Simulation summary

[r2SCAN meta-GGA] HfZr2Pd4Sb4 (I-42m): rms vibrational amplitude of hafnium in the c direction at 298 K = 0.070 Å, Hf RMS displacement ⊥ c at 298 K = 0.071 Å, rms vibrational amplitude of zirconium in the c direction at 298 K = 0.071 Å, Zr RMS displacement ⊥ c at 298 K = 0.071 Å, rms vibrational amplitude of palladium in the c direction at 298 K = 0.078 Å, Pd RMS displacement ⊥ c at 298 K = 0.077 Å
[r2SCAN meta-GGA] Ca2WN3 (P-1): root-mean-square displacement of nitrogen atoms along a at 298 K = 0.110 Å, N rms displacement from equilibrium along b, ⟨u_b²⟩^(1/2), at 298 K = 0.096 Å, rms vibrational amplitude of nitrogen in the c direction at 298 K = 0.105 Å
[r2SCAN+U] CaFeTi(PO4)3 (R3c): rms vibrational amplitude of calcium in the c direction at 298 K = 0.067 Å, Ca RMS displacement ⊥ c at 298 K = 0.115 Å, rms vibrational amplitude of iron in the c direction at 298 K = 0.064 Å, Fe RMS displacement ⊥ c at 298 K = 0.075 Å, rms vibrational amplitude of titanium in the c direction at 298 K = 0.060 Å, Ti RMS displacement ⊥ c at 298 K = 0.068 Å
[r2SCAN+U] K2NiO2 (I4/mmm): rms vibrational amplitude of potassium in the c direction at 298 K = 0.130 Å, K RMS displacement ⊥ c at 298 K = 0.130 Å, rms vibrational amplitude of nickel in the c direction at 298 K = 0.112 Å, Ni RMS displacement ⊥ c at 298 K = 0.124 Å, rms vibrational amplitude of oxygen in the c direction at 298 K = 0.115 Å, O RMS displacement ⊥ c at 298 K = 0.143 Å
[r2SCAN meta-GGA] monoclinic Li2TiO3: root-mean-square displacement of lithium atoms along a at 298 K = 0.122 Å, Li rms displacement from equilibrium along b, ⟨u_b²⟩^(1/2), at 298 K = 0.128 Å, rms vibrational amplitude of lithium in the c direction at 298 K = 0.117 Å, root-mean-square displacement of titanium atoms along a at 298 K = 0.072 Å, Ti rms displacement from equilibrium along b, ⟨u_b²⟩^(1/2), at 298 K = 0.074 Å, rms vibrational amplitude of titanium in the c direction at 298 K = 0.091 Å
[r2SCAN+rVV10] La3AgSnSe7 (P63): rms vibrational amplitude of selenium in the c direction at 298 K = 0.101 Å, Se RMS displacement ⊥ c at 298 K = 0.098 Å
[r2SCAN meta-GGA] Ti4TaN4 (I4/m): rms vibrational amplitude of titanium in the c direction at 298 K = 0.055 Å, Ti RMS displacement ⊥ c at 298 K = 0.056 Å, rms vibrational amplitude of tantalum in the c direction at 298 K = 0.057 Å, Ta RMS displacement ⊥ c at 298 K = 0.048 Å, rms vibrational amplitude of nitrogen in the c direction at 298 K = 0.059 Å, N RMS displacement ⊥ c at 298 K = 0.057 Å
[r2SCAN+U] BaMn2(PO4)2 (R-3): rms vibrational amplitude of oxygen in the c direction at 298 K = 0.102 Å, O RMS displacement ⊥ c at 298 K = 0.089 Å
[r2SCAN+U] Sr3CoIrO6 (C2/c): root-mean-square displacement of iridium atoms along a at 298 K = 0.057 Å, Ir rms displacement from equilibrium along b, ⟨u_b²⟩^(1/2), at 298 K = 0.059 Å, rms vibrational amplitude of iridium in the c direction at 298 K = 0.057 Å, root-mean-square displacement of oxygen atoms along a at 298 K = 0.093 Å, O rms displacement from equilibrium along b, ⟨u_b²⟩^(1/2), at 298 K = 0.089 Å, rms vibrational amplitude of oxygen in the c direction at 298 K = 0.084 Å
[r2SCAN meta-GGA] KY2CuS4 (Cmcm): root-mean-square displacement of copper atoms along a at 298 K = 0.113 Å, Cu rms displacement from equilibrium along b, ⟨u_b²⟩^(1/2), at 298 K = 0.115 Å, rms vibrational amplitude of copper in the c direction at 298 K = 0.100 Å, root-mean-square displacement of sulfur atoms along a at 298 K = 0.085 Å, S rms displacement from equilibrium along b, ⟨u_b²⟩^(1/2), at 298 K = 0.093 Å, rms vibrational amplitude of sulfur in the c direction at 298 K = 0.097 Å
[r2SCAN meta-GGA] Ba2NH (R-3m): rms vibrational amplitude of barium in the c direction at 298 K = 0.112 Å, Ba RMS displacement ⊥ c at 298 K = 0.119 Å, rms vibrational amplitude of nitrogen in the c direction at 298 K = 0.152 Å, N RMS displacement ⊥ c at 298 K = 0.134 Å, rms vibrational amplitude of hydrogen in the c direction at 298 K = 0.185 Å, H RMS displacement ⊥ c at 298 K = 0.207 Å
[r2SCAN meta-GGA] Gd5Ru2O12 (C2/m): root-mean-square displacement of gadolinium atoms along a at 298 K = 0.063 Å, Gd rms displacement from equilibrium along b, ⟨u_b²⟩^(1/2), at 298 K = 0.067 Å, rms vibrational amplitude of gadolinium in the c direction at 298 K = 0.064 Å, root-mean-square displacement of ruthenium atoms along a at 298 K = 0.055 Å, Ru rms displacement from equilibrium along b, ⟨u_b²⟩^(1/2), at 298 K = 0.057 Å, rms vibrational amplitude of ruthenium in the c direction at 298 K = 0.059 Å
[r2SCAN meta-GGA] LaY7O12 (C2/c): root-mean-square displacement of lanthanum atoms along a at 298 K = 0.083 Å, La rms displacement from equilibrium along b, ⟨u_b²⟩^(1/2), at 298 K = 0.074 Å, rms vibrational amplitude of lanthanum in the c direction at 298 K = 0.075 Å, root-mean-square displacement of yttrium atoms along a at 298 K = 0.063 Å, Y rms displacement from equilibrium along b, ⟨u_b²⟩^(1/2), at 298 K = 0.064 Å, rms vibrational amplitude of yttrium in the c direction at 298 K = 0.063 Å
[r2SCAN meta-GGA] cotunnite-type BaH2: root-mean-square displacement of barium atoms along a at 298 K = 0.111 Å, Ba rms displacement from equilibrium along b, ⟨u_b²⟩^(1/2), at 298 K = 0.105 Å, rms vibrational amplitude of barium in the c direction at 298 K = 0.108 Å, root-mean-square displacement of hydrogen atoms along a at 298 K = 0.186 Å, H rms displacement from equilibrium along b, ⟨u_b²⟩^(1/2), at 298 K = 0.181 Å, rms vibrational amplitude of hydrogen in the c direction at 298 K = 0.182 Å
[r2SCAN meta-GGA] MgGaAlO4 (P4122): rms vibrational amplitude of oxygen in the c direction at 298 K = 0.063 Å, O RMS displacement ⊥ c at 298 K = 0.063 Å
[r2SCAN meta-GGA] MgScCrS4 (Imma): root-mean-square displacement of magnesium atoms along a at 298 K = 0.095 Å, Mg rms displacement from equilibrium along b, ⟨u_b²⟩^(1/2), at 298 K = 0.100 Å, rms vibrational amplitude of magnesium in the c direction at 298 K = 0.096 Å, root-mean-square displacement of scandium atoms along a at 298 K = 0.098 Å, Sc rms displacement from equilibrium along b, ⟨u_b²⟩^(1/2), at 298 K = 0.090 Å, rms vibrational amplitude of scandium in the c direction at 298 K = 0.096 Å